BaHfNi₄Al₆ [P6/mmm], -1% [11̄00] uniaxial strain by MACE-MPA-0 (machine-learned potential) -> volume per atom 16.2 A^3/atom
Ta₂Mo₂S₅Se₃ [Pm], +0.5% (001) biaxial strain by PBE (remark: doubtful) -> density of states N(E) averaged over approximately EF ± 0.4 eV 0.452 states/eV per atom
Hf₃SnS₈ [P3̄m1], +3% (0001) biaxial strain by PBE+D3(BJ) -> reciprocal of the direction-averaged inverse hole effective mass 0.674 m0, mean in-plane stress (negative in compression) 4.459 GPa
Hf3ZrN2 [Amm2], at 20 GPa by PBEsol -> density of states N(E) averaged over approximately EF ± 0.2 eV 0.425 states/eV per atom
IrMoO₅ [Amm2] by PBE (remark: doubtful: it includes the strain energy of another functional's geometry) -> formation energy from the elements -1.26 eV per atom
SrAg₄PSb [R3m] by PBEsol -> computed band gap 0.00 eV
Sn₄S₅Se₃ [Cm], -1% (001) biaxial strain by PBEsol -> unit-cell edge length a 12.64 Å, lattice parameter b 7.476 Å, length of lattice vector c 7.373 Å, density 5.030 g/cm3, average distance from each atom to its closest neighbor 2.603 Å, shortest Sn nearest-neighbour distance 2.570 Å
Hf₃TiSe₈ [Pmm2] by MACE-MPA-0 (machine-learned potential) -> formation energy from the elements -1.18 eV per atom
HfTi₃Si₈ [Amm2] by PBE -> formation energy from the elements -0.55 eV per atom
β-NaFeO2-type MgSiN₂ by PBE -> computed band gap 4.09 eV [measured: band gap = 5.6 eV (X-ray emission and absorption)]
Ga₃SbPAs [P3m1] by PBE -> B0 57 GPa
Al₄Te₂SeS [P3m1], -1.5% (0001) biaxial strain by r²SCAN+D4 -> computed band gap 1.23 eV